## (2×2)-O_hcp/Ru(0001) at θ_O = 0.25, O atom (in O2; bonded to O, and to 2 Ru of the surface) of reacted O3 (split into O (on Ru) and O2 (on Ru)), adsorbed at a surface density of 0.99 × 10¹⁴ per cm²
r2SCAN+rVV10 results
remark: other products may be lower
bond length O-O: 1.43 Å
shortest bond length O-Ru (to the surface): 2.09 Å
longest bond length O-Ru (to the surface): 2.10 Å
height above the adsorbate-free surface's top heavy atom: 0.5 Å

## α-AlF3(01-12) with one extra AlF3 formula unit, reaction Al(C2H5)* + F* + C2H6(g) → Al(C2H5)2* + HF(g) at the added Al atom (originally bonded to 5 F), in-plane supercell area: 1.92 nm2
r2SCAN+rVV10 results
remark: not checked against measurements; a state may be metastable
reaction energy of the ligand's uptake: 2.46 eV

## Cl–H bond scission in adsorbed HCl to give adatoms on nitrogen-precovered Rh(111) (6.0 N atoms/nm²), periodic surface cell of 1.01 square nanometres
RPBE//rev-vdW-DF2 results
remark: the layer has a lower arrangement that the search missed; the layer rearranges into a lower form than its reference; the clean surface's value is doubtful
energy of the transition state less that on the clean surface, both relative to the gas: -0.09 eV

## SiF2I adsorbed on Si-terminated PtSi(011) (axes b < a < c)
r2SCAN+rVV10//rev-vdW-DF2 results
remark: the same calculation in rev-vdW-DF2 missed its lab check
formation energy (against HF(g), SiH4(g), HI(g) and H2(g)): -4.50 eV

## a-Al2O3-coated a-InGaZnO4, O atom (bonded to 1 Zn at 1.93 Å and 3 In at 2.15 to 2.21 Å; 2.5 Å from the defect's centre; 3.1 Å into the amorphous InGaZnO4 from the interface) at an O vacancy with added NH (charge 0; 1.2 Å into the amorphous InGaZnO4 from the interface) in a stack
PBEsol ΔSCF on HSE06 geometries results
remark: atoms' shifts narrowly missed their lab check; one small model of the interface
core-level O 1s binding-energy shift (relative to the same atom without the defect): -0.11 eV
initial-state part of the O 1s shift (relative to the same atom without the defect): -0.08 eV
final-state (screening) part of the O 1s shift (relative to the same atom without the defect): -0.03 eV

## baddeleyite-type HfO2, Ti_i, charge +2, atom: O with 1 Ti at 1.93 Å and 3 Hf at 2.16 to 2.25 Å, 1.9 Å from the defect
PBEsol ΔSCF on r2SCAN geometries results
remark: such values missed their lab check; the ground state's spin is unsure
core-level O 1s binding-energy shift (relative to the same site in the perfect crystal): 1.06 eV
core-level O 1s binding-energy shift (relative to the mean over O's sites in the perfect crystal): 0.82 eV

## the gas-phase dissociative electron attachment e⁻ + W(PH3) → W⁻ + PH3
r2SCAN-D4//ωB97X-D3(BJ) results
remark: not checked against measurements; includes a large, rough spin-orbit shift; a ground state's spin is unsure; the neutral has a lower form
thermochemical threshold energy at 0 K: -0.13 eV

## perovskite-type CaTiO3 in which zirconium replaces 1 of the titanium atoms in 8 formula units, stress-free, space group P1, pseudocubic axes a ≤ b ≤ c, single domain at 0 K and fixed strain
r2SCAN+rVV10 with PBEsol's Born charges and ε∞ results
remark: this method missed its lab check; the cell is polar, so this may be a frozen ferroelectric's response; r2SCAN+rVV10 overestimates undoped CaTiO3's permittivity
permittivity between fields of ±1 MV/cm (along a): 171
polarization induced by 1 MV/cm (along a, in the stiffer sense): 14.54 μC/cm²
energy density stored at 1 MV/cm (along a, in the stiffer sense): 5.52 J/cm³
polarization induced by 1 MV/cm (along a, in the softer sense): 15.51 μC/cm²
energy density stored at 1 MV/cm (along a, in the softer sense): 5.56 J/cm³

## pristine AlN(10-10), etch step CH3F(g) → CH3 (on 1 N) + F (on 1 Al) (CH3F breaking its C-F bond), lateral cell size: 0.93 nm²
RPBE//r2SCAN+rVV10 results
remark: not checked against measurements
adsorption energy before reaction (negative if bound): -0.34 eV
reaction energy (from the separated reactants to the product): -2.95 eV

## clean Si(100)-p(2×2) with buckled dimers, surface Si atom (bonded to 3 Si, and to O of the adsorbate; 0.3 Å below the adsorbate-free surface's top heavy atom) beside reacted WOCl4 (split into Cl2OW (on Si) and 2 × Cl (on Si)), adsorbed at a surface density of 0.85 × 10¹⁴ per cm²
PBEsol ΔSCF on r2SCAN+rVV10 geometries results
remark: its lab check passed, but had no case like this; other products may be lower
core-level Si 2p3/2 binding energy (from the vacuum level of the adsorbate-free surface, calibrated to one measured line): 105.50 eV
core-level Si 2p3/2 binding-energy shift (relative to the substrate's own line): 1.16 eV

## fluorite-type AuAl2, at the r2SCAN equilibrium geometry
HSE06 results
product ρλ of resistivity and mean free path (constant mean free path): 10.1 ×10⁻¹⁶ Ω m²

## amorphous In-Ga-Zn oxide (In:Ga:Zn = 1:1:4), O atom (bonded to 1 In, 1 Ga and 2 Zn; 3.24 Å from the defect) at interstitial H (charge +1; as a hydroxyl; nearest metals Zn at 2.3 Å, Ga at 2.4 Å, Ga at 2.7 Å, Zn at 2.8 Å and Zn at 3.2 Å)
LAK on r2SCAN geometries results
remark: such values missed their lab check; a learned potential made the glass; includes a lasting rearrangement of the glass
quadrupole coupling C_Q of ¹⁷O: 2.14 MHz